First-principles data

PBEsol gives CaBa2Se3 [P-3m1, #164] a hole effective mass (harmonic mean over directions) of 0.466 mₑ, a polycrystalline shear modulus in the Voigt-Reuss-Hill approximation of 24.76 GPa, a Hill-averaged Young's modulus of 62.42 GPa, an elastic constant C11 of 72.35 GPa and an elastic constant C12 of 24.54 GPa.
HSE06 predicts that BiRhBaO6 [P-31c, #163] has a theoretical energy gap of 1.30 eV.
MACE-MPA-0 (machine-learned potential) gives Cd6SSe4Te [P3m1, #156] an atomic volume of 30.7 Å³ per atom.
HSE06+D3 gives C5H4N2O3Se2 [P-1] (at 2 GPa) an atomic volume of 10.8 Å³ per atom.
GFN1-xTB (tight binding) gives In7P4As3 [R3m] (R3m order with 29% unlike pairs) an elastic constant C44 of 16.33 GPa, a Poisson's ratio ν_H in the Hill approximation of 0.356, a H_V (empirical estimate) of 2.940 GPa, a longitudinal acoustic velocity (polycrystalline average) of 4.155 km/s, an isotropic aggregate V_S of 1.967 km/s and a Debye temperature from elastic constants of 219.2 K.
HSE06 gives Mn2PtPdNi2 [P4/mmm] (at 4 GPa) a magnetic moment per atom of 1.75 μB per atom.
PBEsol predicts that Ni12PdFe3 [P4/mmm, #123] ([001]–[110] shear strain: +1.5%) has a density of states within about 0.4 eV of the Fermi energy of 0.997 states/eV per atom, a spin polarisation of the electronic states near the Fermi level of -53.55 %, a maximum site-projected spin moment of 2.833 μB, a ΔE vs. the undeformed cell of 1.100 meV per atom and a shear stress σ_s of 2.144 GPa.
PBEsol predicts that GaAg8 [I4/mmm, #139] (fixed Ag8Pb cell) (remark: doubtful) has a density of states within about 0.2 eV of the Fermi energy of 0.328 states/eV per atom.